DFT results

1. InCa2Si in P2_1/m: DFT (r2SCAN) avg. Im ε_inter for λ from 800 to 2500 nm 8.0
2. Hf3N2 in R-3c: DFT (r2SCAN) avg. Im ε_inter for λ from 800 to 2500 nm 32
3. In2Ni2Sc in P-3m1: DFT (r2SCAN) avg. Im ε_inter for λ from 800 to 2500 nm 16
4. FeMn5V4 in P4/mmm: DFT (r2SCAN) avg. Im ε_inter for λ from 800 to 2500 nm 35
5. Ga2InAg9 in P4/mmm: DFT (r2SCAN) avg. Im ε_inter for λ from 800 to 2500 nm 27
6. Sn3Rh4LaSr2 in P-4m2: DFT (r2SCAN) avg. Im ε_inter for λ from 800 to 2500 nm 30
7. AcRuIrGe2 in I-4m2: DFT (r2SCAN) avg. Im ε_inter for λ from 800 to 2500 nm 18
8. ZrSi2 in Cmmm: DFT (r2SCAN) avg. Im ε_inter for λ from 800 to 2500 nm 33